Formula	Space group	System	Method	Result
Zr2GeAsS4	P-3m1, trigonal	-	HSE06 hybrid DFT	total magnetic moment per atom 0.00 Bohr magnetons per atom
CaTi4Sn3O12	P-1, triclinic	-	GGA-PBEsol	incompressibility 54 GPa
La3CuSnS7	P63, hexagonal	-	derived from HSE06, and from the study of doping limits (r²SCAN, against HSE06's band edges)	energy span from the hole-doping limit to the electron-doping limit 1.87 eV
CdAsSe2Br	C2/m, monoclinic	-	HSE06 hybrid DFT	calculated Eg (direct) 1.47 eV; calculated energy gap including spin-orbit interaction 1.43 eV
CaSc2O4	Pnma, orthorhombic	He in an interstitial position	r2SCAN meta-GGA	binding energy Eb of one inserted He atom -1.63 eV; volume change on inserting one He atom 4.0 Å3; change in total cell magnetisation on addition of one helium atom 0.00 μ_B
ordered ZnSn0.5Si0.5P2	I-4, tetragonal	-	r²SCAN+rVV10	V/N 20.5 Å³ per atom
NbCoAl	Cmcm, orthorhombic	-	GGA-PBEsol	formation energy -0.38 eV per atom
Be2HfZrTe2	Amm2	-	r²SCAN+rVV10	V/N 20.2 Å³ per atom
Ba3Ga4O6(AsO4)2	P321, trigonal	-	r2SCAN meta-GGA	modulus of elasticity in shear 28 GPa; Young's modulus E 77 GPa
PdThSe2	P21/c, monoclinic	-	HSE06 hybrid DFT	calculated band gap 1.21 eV
(111)-oriented Mg3Ni2 surface	Cmmm, orthorhombic	treated as non-magnetic	r2SCAN meta-GGA	work function Φ 3.71 eV
Ca3MnN3	R-3	-	r2SCAN meta-GGA	V/N 15.7 Å³ per atom